Simulation summary

The (100) surface of LaSbTe (P4/nmm) (film thickness 8.7 Å) was studied in PBE, where its ionization energy equals 4.30 eV. Within r²SCAN+rVV10, a 2D slab of BN (P-6m2) (4L) (remark: doubtful) is found to have an electron affinity of 1.18 eV. In experiments on BN (cubic, F-43m), the electron affinity is -0.3 eV.